DFT results

Within r²SCAN+rVV10, AgBiOS (space group P4/nmm) is found to have a net magnetization of 0.00 μB per atom.
Ti2Zn intermetallic (space group R3m, no. 160) was studied in r²SCAN+D4, where its net magnetization equals 0.00 μB per atom.